Computed values

A Ca_{Sr} center in Sr2TiFeO6 (strontium titanium iron oxide) [Fm-3m] (substitution level 1/8) was studied in GGA-PBEsol (remark: doubtful), where its substitution energy E_sub equals 0.2 eV. cesium strontium bromide [Pnma] was studied in SevenNet-l3i5 (machine-learned potential), where its average volume per atom equals 42 Å³/atom. A v_{Si}[0] center (site 1 of 3) in C5GeSi6 [P31m] (relative to the pure elements, supercell of 36 atoms) was studied in WC (remark: doubtful: it includes the strain energy of another functional's geometry), where its E_f equals 2.8 eV. Within PBE+D3(BJ), a Bi_{Te}[0] center (next to 3 Bi and 3 Sb) in a sheet of BiSbTe3 (relative to the pure elements, supercell of 20 atoms) (remark: doubtful: it includes the strain energy of another functional's geometry) is found to have an E_f of 1.4 eV. Within WC, RuGeS [Pmn21] (remark: doubtful: it includes the strain energy of another functional's geometry) is found to have an E_f of -0.5 eV atom⁻¹. A v_{Cd}[0] center (next to 4 S) in ordered CdS0.4Se0.4Te0.2 [I-4m2] (30-atom simulation cell) was studied in AM05, where its calculated largest eigenvalue gap in the neighborhood of the Fermi level equals 1.101 eV and its calculated gap between the highest occupied and lowest unoccupied levels equals 0.000 eV. A sheet of β-gallium monoselenide (2 layers thick) was studied in HSE06@PBE, where its electron affinity χ equals 3.6 eV. As measured, GaSe (phase not stated) has an electron affinity of 3.35 eV. A v_{Zr}[0] center in ZrMoN2 (zirconium molybdenum nitride) [P-6m2] (relative to the pure elements, supercell of 36 atoms) was studied in DFT-LDA (remark: doubtful: it includes the strain energy of another functional's geometry), where its E_f equals 2.1 eV. Within GGA-PBE, a Si_{Ga} center (site 4 of 7) in As3Ga7PSb3 [P1] (substitution level 1/14) (remark: doubtful) is found to have a substitution energy E_sub of 0.9 eV. Within PET-OMAD-S (machine-learned potential), a (100) slab of ruthenium diboride [Pmmn] (d_slab = 5.7 Å) is found to have a specific surface energy of 2.8 J/m². Within GGA-PBEsol, ordered GaP0.2As0.8 [R3m] is found to have a calculated direct band gap of 0.621 eV. As measured, GaP0.2As0.8 (alloy, F-43m) has a band gap of 1.67 eV (polycrystal, 1e+17 carriers per cm³, 300 K, direct, electroreflectance). Pb3SSe2 [P-3m1] was studied in GGA-PBE, where its calculated band gap equals 0.4 eV. A (11-20) slab of Ga2Al2C3 (gallium aluminum carbide) [R-3m] (d_slab = 8.4 Å) was studied in PBE+D3(BJ), where its ionisation energy equals 4.8 eV. ordered Hf0.5Ti0.5SSe [P2/m] was studied in PBE+D3(BJ), where its average volume per atom equals 21 Å³/atom. Within GGA-PBEsol, a Sb_{Al}[0] center in AlInNSb [P3m1] (relative to the pure elements, supercell of 36 atoms) (remark: doubtful) is found to have an E_f of 2.0 eV. A F_{i}[0] center in α-BIBO (relative to the pure elements, supercell of 30 atoms) was studied in GGA-PBE, where its E_f equals -0.6 eV.